Q: What does r2SCAN+rVV10 give for a surface Ti atom (bonded to 8 Si, and to O and C of the adsorbate; 0.1 Å above the adsorbate-free surface's top heavy atom) beside reacted Co(CO)3(NO) (split into C3CoO3 (on Si and Ti), N (on Si and Ti) and O (on Si and Ti)) on bare C54-TiSi2(001) (coverage 0.64 per nm²) (remark: the thin slab distorts; the surface is metastable, as it has a lower form; other products may be lower)?
A: The min. Ti-Si bond distance is 2.55 Å, the d<sub>max</sub>(Ti–Si) is 2.85 Å, the Ti(surface)-O(adsorbate) bond distance is 2.11 Å and the Ti(surface)-C(adsorbate) bond distance is 2.26 Å.

Task: estimate the RPBE on rescaled r2SCAN geometries result for diffusion of interstitial I in TiAlN<sub>2</sub> (#141) (at the energy minimum I displaces one N atom and sits on its lattice site) (remark: not checked against measurements; the small cell strains the interstitial, raising its energy; the small cell strains the saddle, raising its energy; a lower path may have been missed; reaching this path from the most stable site may cost more; by separate channels that join only at a higher energy).
Answer: activation energy for migration in the (001) plane neglecting zero-point energy 3.56 eV and E<sub>m</sub> in the (001) plane (incl. r2SCAN ZPE) 3.55 eV

Q: What does HSE06+D3(BJ)//r2SCAN+rVV10 give for Mn_2 cluster on monolayer MoTe<sub>2</sub> (best structure from the search, no reaction with the substrate) (remark: the same calculation in r2SCAN+rVV10 missed its lab check; an atom lies within the surface; includes the cost of raising sunken adatoms to the surface; rests on an intact structure that is metastable against reacting with the surface; its magnetic state differs between methods; the flat form isn't level)?
A: The E<sub>b</sub> = [n E<sub>adatom</sub>/slab − E<sub>cluster</sub>/slab − (n − 1) E<sub>slab</sub>]/n is -0.50 eV and the reaction energy for cluster(N) → cluster(N−1) + isolated adatom, all adsorbed is -1.01 eV.

Task: estimate the DFT-LDA result for Sr<sub>5</sub>Ti<sub>4</sub>O<sub>13</sub> in the Ruddlesden-Popper structure with lanthanum on strontium sites and aluminum on titanium sites (1 La and 1 Al in 2 formula units) (lowest-energy arrangement found, stress-free, in C2, axes from the undistorted RP structure with a ≤ b) (remark: not checked against measurements; functionals disagree on whether it's polar; the cell is polar, so this may be a frozen ferroelectric's response; its symmetry isn't settled; includes local shifts around the defects).
Answer: ionic polarisation (point-charge model, formal valences) 1.1 μC cm⁻²

Q: What does r2SCAN molecular dynamics give for the recoil ejection of F from the surface of rearranged form of bare monoclinic HfO2(001), then modified (O replaced by 2 F: 5.7 per nm²) (kick along the outward normal to the F atom, which has 1 F-Hf bond to the surface and is outermost, 1.06 nm² cell at 0 K, one trajectory after a recoil of 8.017 eV) (remark: the fragment may still share charge with the slab where its flight was stopped)?
A: The restoring force on F at 6.17 fs is 3.73 eV/Å, the restoring force on F at 13.24 fs is 3.02 eV/Å, the restoring force on F at 20.08 fs is 2.17 eV/Å, the restoring force on F at 29.55 fs is 1.35 eV/Å, the restoring force on F at 40.37 fs is 0.85 eV/Å and the restoring force on F at 50.21 fs is 0.37 eV/Å.

Q: What does r2SCAN molecular dynamics give for the recoil ejection of AlCl from the surface of clean Al(100) + 6.3 Cl/nm² (kick along the outward normal to the group fragment of 1 Al and 1 Cl as a whole with ligands that it shared with its neighbours, which has 7 Al-Al and 1 Cl-Al bonds to the surface and whose Al lies 5.03 Å below the highest atom, 1.27 nm² cell at 0 K, one trajectory after a recoil of 4.885 eV)?
A: The kinetic energy of the fragment of 1 Al and 1 Cl along the normal (at 14.59 fs) is 4.48 eV, the kinetic energy of the fragment of 1 Al and 1 Cl along the normal (at 26.99 fs) is 3.82 eV, the kinetic energy of the fragment of 1 Al and 1 Cl along the normal (at 43.02 fs) is 2.86 eV, the kinetic energy of the fragment of 1 Al and 1 Cl along the normal (at 63.32 fs) is 1.88 eV, the kinetic energy of the fragment of 1 Al and 1 Cl along the normal (at 86.59 fs) is 1.29 eV and the kinetic energy of the fragment of 1 Al and 1 Cl along the normal (at 109.96 fs) is 1.01 eV.

Task: estimate the DD-PBE0 on HSE06 geometries result for the (As<sub>Ga</sub> + Ga<sub>As</sub>) complex in ZB gallium monoarsenide (charge state +1, total spin 1/2, point group approx. Cs) (remark: probably depends on the cell's size; sensitive to the k-mesh).
Answer: total spin-up minus spin-down population of the As atoms 0.48 electrons and total spin-up minus spin-down population of the Ga atoms 0.52 electrons

Task: estimate the HSE06 (partly with r2SCAN force constants) + T-matrix and Boltzmann transport result for the point defect Ga<sub>Zn</sub> in zincblende zinc monoselenide (1×10²⁰ cm⁻³ of defects in the +1 charge state, neglecting phonon-carrier scattering) (remark: the same calculation in r2SCAN missed its lab check on dopants that give free carriers; the defect's scattering is probably a little low).
Answer: defect contribution to the mean phonon scattering rate at 0.5 THz 0.0073 ns⁻¹, defect contribution to the mean phonon scattering rate at 1 THz 0.12 ns⁻¹, defect contribution to the mean phonon scattering rate at 1.5 THz 1.3 ns⁻¹, defect contribution to the mean phonon scattering rate at 2 THz 13 ns⁻¹ and defect contribution to the mean phonon scattering rate at 3 THz 24 ns⁻¹

Task: estimate the HSE06 hybrid DFT result for the (Al<sub>Si</sub> + Bi<sub>Si</sub>) complex in elemental silicon-I (minimum-energy configuration at every charge state).
Answer: lowest eigenvalue of the elastic dipole tensor in charge state 0 (positive for lattice expansion) 11.1 eV, intermediate eigenvalue of the elastic dipole tensor in charge state 0 (positive for lattice expansion) 12.3 eV and largest principal value of the elastic dipole tensor in charge state 0 (positive for lattice expansion) 12.3 eV

Task: estimate the RPBE result for Sb at the coincidence interface of Cu(111) with Ta-terminated trigonal Ta2N(0001) (one solute atom per 0.72 nm², matched at 13:9 surface cells, rotated by 13.9°, Ta2N strained by -1.2% and -1.2%) (remark: the same calculation in r2SCAN missed its lab check; an idealized interface, with no sites tried inside the Ta2N; the conductor would break within itself first).
Answer: Rice-Wang embrittlement energy per solute atom, signed negative for embrittlers and positive for cohesion enhancers, solute ending up on the Cu fracture surface -1.16 eV

Task: estimate the LDA on r2SCAN+rVV10 geometries result for a shorted capacitor of wurtzite AlN (0001) between Ru(0001) electrodes (8 cation planes thick, hcp Ru strained to fit the film, abrupt single-domain model, with 1/3 N removed for each outermost cation at its top interface) (remark: not checked against measurements).
Answer: energy per unit area for upward polarization relative to downward 0.28 J/m2

Q: What does G0W0@ωB97X-D3(BJ)//ωB97X-D3(BJ) give for gaseous Mo(MeCp)(CO)(NO) (name: carbonyl(methylcyclopentadienyl)(nitrosyl)molybdenum) (remark: not checked against measurements)?
A: The E<sub>B</sub> of occupied level 7 (numbered from the HOMO, degenerate levels grouped) is 14.0 eV, the E<sub>B</sub> of occupied level 8 (numbered from the HOMO, degenerate levels grouped) is 14.4 eV, the E<sub>B</sub> of occupied level 9 (numbered from the HOMO, degenerate levels grouped) is 14.7 eV, the E<sub>B</sub> of occupied level 10 (numbered from the HOMO, degenerate levels grouped) is 14.8 eV, the E<sub>B</sub> of occupied level 11 (numbered from the HOMO, degenerate levels grouped) is 14.8 eV and the E<sub>B</sub> of occupied level 12 (numbered from the HOMO, degenerate levels grouped) is 15.1 eV.